First-principles data

| crystal | symmetry | theory | electron density of states mass [m_e] | effective density of conduction states at 300 K [per cm³] | distance to the next conduction band [eV] | hole mass [m_e] | hole density of states mass [m_e] | effective density of valence states at 300 K [per cm³] |
|---|---|---|---|---|---|---|---|---|
| Ba4Bi2O | P21/m | r2SCAN+rVV10 | 0.27 | 3.4e+18 | 0.46 | 0.69 | 1.5 | 4.6e+19 |